Computed values

Within r²SCAN+rVV10, a vacuum-separated Hf$_{0.5}$Zr$_{0.5}$O$_{2}$ (101) slab containing 6 cation planes and constructed from the tetragonal structure (space group P42/nmc) (indexed on a 3.6 × 3.6 × 5.2 Å cell, Hf and Zr in alternate planes, with 2 H2O taken up on each face, doped with 2 La for Hf and 1 O vacancy per 45 Å² cell, dopants in the outermost cation layer at the face with the higher vacuum level before doping) (remark: not checked against measurements; includes a lasting rearrangement of the host) is found to have an energy to incorporate lanthanum from hexagonal La$_{2}$O$_{3}$ while expelling monoclinic HfO$_{2}$ of -0.644 eV per La.